First-principles data

Calculations on ZrS2 in P-3m1 (temperature: 300, carriers: electrons, doping: 19) with phonons at Γ and the response to a field (r²SCAN+rVV10) yield a low-frequency dielectric constant used as input to AMSET of 30.1 and an effective POP energy of 43 meV.